InAlSb2 in P-4m2 was studied in G0W0@r2SCAN (with r2SCAN's spin-orbit coupling added), where its theoretical least direct gap by G0W0 with spin-orbit coupling equals 1.17 eV and its theoretical excess of the least direct gap over the band gap by G0W0 with spin-orbit coupling equals 0.00 eV.

Within G0W0@r2SCAN (with r2SCAN's spin-orbit coupling added), ZnAu2O4 in I41/amd is found to have a theoretical least direct gap by G0W0 with spin-orbit coupling of 3.14 eV and a theoretical excess of the least direct gap over the band gap by G0W0 with spin-orbit coupling of 0.50 eV.